Computed values

AM05 predicts that a $\mathrm{Ta_{Zr}}^{×}$ center in Zr-Ta-Co compound ZrTaCo$_{4}$ (F$\bar{4}$3m) (24 atoms/cell) has an average DOS within approximately ±0.4 eV of the Fermi level of 1.458 states/eV per atom, a spin polarisation near the Fermi level of -18.74 %, a net spin magnetic moment per cell of 7.231 μB and a largest atomic spin magnetic moment of 0.686 μB.
HSE gives a $\mathrm{Si_{Al}}$ center in β-Mn-type Mo$_{3}$Al$_{2}$C (1 out of 8) an average DOS within approximately ±0.4 eV of the Fermi level of 0.443 states/eV per atom.
vdW-DF gives a $\mathrm{Sn_{In}}$ center in platinum indium fluoride PtInF$_{6}$ (C2/m) (1 out of 4) an average DOS within approximately ±0.4 eV of the Fermi level of 0.271 states/eV per atom.
HSE gives a $\mathrm{W_{Fe}}$ center (15-fold site) in xifengite (Fe$_{5}$Si$_{3}$) (1 out of 20) an average DOS within approximately ±0.4 eV of the Fermi level of 0.237 states/eV per atom, a spin polarisation near the Fermi level of -29.24 %, a net spin magnetic moment per cell of 39.57 μB and a largest atomic spin magnetic moment of 2.599 μB.
HSE predicts that Y2Ni4CuAs3 (P-4m2) has an average DOS within approximately ±0.4 eV of the Fermi level of 0.340 states/eV per atom.
r²SCAN+D3(BJ) predicts that a $\mathrm{Sb_{Sn}}$ center in VSnS$_{2}$Se$_{2}$ (P$\bar{3}$m1) (1 out of 4) has an average DOS within approximately ±0.4 eV of the Fermi level of 0.399 states/eV per atom, a spin polarisation near the Fermi level of 66.50 %, a net spin magnetic moment per cell of 4.432 μB and a largest atomic spin magnetic moment of 1.425 μB.
HSE predicts that the Ti-Cu compound TiCu$_{2}$ (Cmcm) has an average DOS within approximately ±0.4 eV of the Fermi level of 0.291 states/eV per atom.
r²SCAN gives a $\mathrm{V_{Ni}}^{×}$ center in Rh-Ni compound RhNi (I4$_{1}$/amd) (36 atoms/cell) an average DOS within approximately ±0.4 eV of the Fermi level of 1.546 states/eV per atom.
r²SCAN-L gives a $\mathrm{Ru_{Fe}}$ center (next to 8 Co and 6 Fe) in Fe-Co-Pt compound Fe$_{6}$Co$_{5}$Pt (P$\bar{3}$m1) (1 out of 18) an average DOS within approximately ±0.4 eV of the Fermi level of 0.793 states/eV per atom, a spin polarisation near the Fermi level of -65.10 %, a net spin magnetic moment per cell of 78.58 μB and a largest atomic spin magnetic moment of 2.904 μB.
r²SCAN predicts that a $\mathrm{V_{C}}^{×}$ center (next to 3 Hf and 3 Nb) in ordered HfTa$_{0.5}$Nb$_{1.5}$C$_{3}$ (P$\bar{3}$m1) (48 atoms/cell) has an average DOS within approximately ±0.4 eV of the Fermi level of 0.304 states/eV per atom.
mBEEF gives ordered In$_{1.5}$Al$_{0.5}$NAs (Cm) an average DOS within approximately ±0.4 eV of the Fermi level of 0.116 states/eV per atom.
HISS predicts that a neutral Co-on-Pd antisite in PdPtCo2Ge2 (P4mm) (24-atom cell) has an average DOS within approximately ±0.4 eV of the Fermi level of 0.231 states/eV per atom, a spin polarisation near the Fermi level of 11.78 %, a net spin magnetic moment per cell of 13.55 μB and a largest atomic spin magnetic moment of 2.208 μB.
r²SCAN+SOC gives a $\mathrm{V_{Ga}}^{×}$ center (4-fold site) in Sr-Pt-Ga-Bi compound Sr$_{2}$Pt$_{4}$Ga$_{3}$Bi (C222) (30 atoms/cell) an average DOS within approximately ±0.4 eV of the Fermi level of 0.450 states/eV per atom.
r²SCAN+D3(BJ) gives NbSnS$_{3}$Se (Pm) an average DOS within approximately ±0.4 eV of the Fermi level of 0.353 states/eV per atom.
DFT-LDA gives Ge substituting for In (next to 3 Cu and 7 Ni) in Ni5Cu3In4 (P2/m) (1 in 8) an average DOS within approximately ±0.4 eV of the Fermi level of 0.510 states/eV per atom.
HSE gives Ba$_{3}$Cu$_{6}$SiGe$_{2}$ (C2/m) an average DOS within approximately ±0.4 eV of the Fermi level of 0.305 states/eV per atom and a mixing enthalpy with respect to R$\bar{3}$m BaCu$_{2}$Si and R$\bar{3}$m BaCu$_{2}$Ge of 0.524 meV atom⁻¹.
r²SCAN gives HfZr2O (C2/c) an average DOS within approximately ±0.4 eV of the Fermi level of 0.480 states/eV per atom and a mixing enthalpy with respect to R$\bar{3}$c Zr$_{3}$O and R$\bar{3}$c Hf$_{3}$O of 4.034 meV atom⁻¹.
GGA-PBEsol gives a $\mathrm{B_{i}}^{×}$ center in tantalum molybdenum ruthenium germanide TaMo$_{2}$RuGe$_{8}$ (Pm) (24 atoms/cell) an average DOS within approximately ±0.4 eV of the Fermi level of 0.314 states/eV per atom.
LAK gives the titanium tantalum niobium carbide TiTa$_{2}$NbC$_{4}$ (R3m) an average DOS within approximately ±0.4 eV of the Fermi level of 0.297 states/eV per atom.
r²SCAN+rVV10 predicts that Ga substituting for Pt in PtPd2Ni9 (P4/mmm) (1 in 4) has an average DOS within approximately ±0.4 eV of the Fermi level of 1.078 states/eV per atom, a spin polarisation near the Fermi level of -72.09 %, a net spin magnetic moment per cell of 31.19 μB and a largest atomic spin magnetic moment of 0.875 μB.
GGA-PBEsol gives the Sr-Mg-In-Sn compound SrMg$_{2}$InSn (I4mm) an average DOS within approximately ±0.4 eV of the Fermi level of 0.294 states/eV per atom.
BEEF-vdW predicts that ordered YCdAl$_{0.75}$Ga$_{0.25}$ (Imm2) has an average DOS within approximately ±0.4 eV of the Fermi level of 0.602 states/eV per atom.
HSE predicts that a $\mathrm{V_{Cu}}^{×}$ center (next to 3 Al and 8 Cu) in Ru-Cu-Al compound Ru$_{2}$Cu$_{7}$Al$_{3}$ (P3m1) (36 atoms/cell) has an average DOS within approximately ±0.4 eV of the Fermi level of 0.305 states/eV per atom.
r²SCAN gives ZrV15C8S8 (P3m1) an average DOS within approximately ±0.4 eV of the Fermi level of 0.672 states/eV per atom.